Calculated properties

Compound  Space group  System  Theory  Remark  Result
KNa5O2S  Cm, No. 8  -  DFT-LDA  -  calculated bandgap energy 1.12 eV
ordered PtAl0.25Ga0.75  Im-3m, No. 229  -  GGA-PBEsol  doubtful: the cell and its end members may not have kept one structure  formation energy referenced to the Pm-3m phases of PtAl and PtGa 10.16 meV/atom
Ba2SrRuO6  I4/m, No. 87  biaxially strained by -0.5% in the (001) plane  vdW-DF2  not the ground state  magnetization M 0.20 μ_B/atom
Hf2TaVS4Se4  C2/m, No. 12  -  optB88-vdW+SOC  -  magnetization M 0.16 μ_B/atom
Ti2AuC  P6_3/mmc, No. 194  -  PBEsol+DMFT  -  calculated bandgap energy 0.00 eV
CSi7  I-42m, No. 121  -  r²SCAN  -  calculated E_g (direct) 0.589 eV
CaLa2InN  P4/mmm, No. 123  -  r²SCAN  -  heat of formation -1.01 eV/atom
ordered In0.2Al0.8P  I-4m2, No. 119  -  r²SCAN+D3(BJ)  -  ε(0) 10.0
ordered Rb0.25Li1.75O  P-43m, No. 215  -  HSE  -  calculated bandgap energy 5.02 eV
MgVI4  R-3m, No. 166  +2.4% [11-20] uniaxial strain  optB88-vdW+U  -  largest atomic spin magnetic moment 2.736 μB
In3CrNi2O6  C2/m, No. 12  -  GGA-PBEsol  -  formation energy referenced to the R-3m phases of InCrO2 and InNiO2 -6.479 meV/atom; polycrystalline Poisson's ratio ν (Hill average) 0.335; polycrystalline longitudinal sound velocity 5.668 km/s; transverse acoustic velocity v_T in polycrystalline form 2.822 km/s; Debye temperature Θ_D from the average sound velocity 409.9 K
CsSnP  R3m  -  GGA-PBEsol  doubtful  relative permittivity ε_r (electronic contribution, averaged over directions) 9.840; n_avg (long-wavelength limit, mean over directions) 3.137
InAl3P2As2  R3m  +1% biaxial strain in the (0001) plane  r²SCAN  -  ε(0) 10.7
TaFe4Pd  F-43m, No. 216  -  WC  -  density of electronic states g(E) within roughly 0.2 eV on either side of the Fermi level 1.068 states/eV per atom; spin polarization near the Fermi level -38.55 %; largest atomic spin magnetic moment 1.872 μB
Zr3TaNi2  Fmm2  -  r²SCAN+rVV10  -  volume 17.3 A^3/atom
Hf3ZrCN3  Pm-3m, No. 221  -  MACE-MPA-0 (machine-learned potential)  without LO-TO splitting  maximum zone-center phonon frequency (no LO-TO splitting) 495 cm⁻¹
CdGaAlSe3Te  P1, No. 1  -  M06  -  calculated bandgap energy 2.98 eV
VZnAl2  I-4m2  -  GGA-PBEsol  -  heat of formation -0.18 eV/atom
CsBiTe2  R3m, No. 160  -  revTPSS  doubtful: it includes the strain energy of another functional's geometry  heat of formation -0.65 eV/atom
Zr6AgIn  Pm-3, No. 200  -  HSE  -  incompressibility 100 GPa
ordered MgSi0.5Sn0.5  I4/mmm, No. 139  -  SCAN+rVV10  -  volume 20.1 A^3/atom
RhCuTe4  P2/m, No. 10  pressure: 4 GPa  PBEsol+DMFT  -  calculated bandgap energy 0.00 eV
Ta2Al3Pb  Fmmm, No. 69  -  HSE  -  volume 22.1 A^3/atom
Cd4S3Se  P3m1  -  r²SCAN0+SOC  -  calculated bandgap energy 2.54 eV
Zr3P2O3  Cmcm, No. 63  -  GGA-PBEsol  doubtful: the gap is so narrow that the bands may be inverted  hole conductivity effective mass (directional harmonic mean) 1.637 m0
Ni2Ga2Sn  P-3m1, No. 164  biaxially strained by -4.5% in the (0001) plane  HSE  -  calculated bandgap energy 0.00 eV
CdZn2SeTe2  P2, No. 3  -1.2% [010] uniaxial strain  r²SCAN  -  energy relative to the unstrained structure 0.781 meV/atom; σ_uniaxial (tensile > 0) -0.802 GPa
Co4Si  I4/m  -0.5% uniaxial strain along [001]  BEEF-vdW  -  density of electronic states g(E) within roughly 0.2 eV on either side of the Fermi level 1.307 states/eV per atom; spin polarization near the Fermi level -61.70 %; largest atomic spin magnetic moment 1.243 μB
wolframite-type InVO4  -  -  r²SCAN  -  ε(0) 29.8
Ba2Ca2As2O  I4/mmm, No. 139  -  GGA-PBEsol  -  Debye temperature Θ_D from the average sound velocity 293.2 K
IrPd2Al4  Cmmm, No. 65  -  r²SCAN  -  heat of formation -0.85 eV/atom
SrCaBeP2  Cmc2_1, No. 36  -  PET-MAD-S 1.6 (machine-learned potential)  -  volume 21.8 A^3/atom